Simulation summary

OH-terminated α-cristobalite SiO2(101) with 4.9 single Si-OH groups per nm², band of the Si-O stretch of OH bonded to Si (mixed with the motion of the slab's own bonds; the higher in wavenumber of 2 such; 2 modes per cell) at the reacting site after the step O-SiMe3* + SiCl4 → O-SiCl3* + SiMe3Cl (earlier: SiMe3(NMe2) binds at O-H and loses NMe2 as HNMe2), computational cell 1.6 nm² in area; GGA-PBEsol (remark: such values missed their lab check in r2SCAN+rVV10; the product may have lower forms); intensity-weighted ⟨ν̃_harm⟩ 973 cm-1